With HSE06, we obtain for tetragonal Y2PdAg (P4/mmm) (-1% isotropic strain within the (110) plane) (remark: doubtful) a density of states within about 0.2 eV of the Fermi level of 0.568 states/eV per atom and a mean Fermi velocity of 6.664 10⁵ m/s.
Calculations on monoclinic MoNiSi2 (Cm) with optB88-vdW yield a density of states within about 0.2 eV of the Fermi level of 0.537 states/eV per atom and a mean Fermi velocity of 2.778 10⁵ m/s.
With r2SCAN+D3(BJ)-ATM, we obtain for tetragonal AuInPd2 (P4mm) a density of states within about 0.2 eV of the Fermi level of 0.327 states/eV per atom.
Calculations on orthorhombic Zr2CSi (Pmn2_1) with rev-vdW-DF2 yield a density of states within about 0.2 eV of the Fermi level of 0.331 states/eV per atom.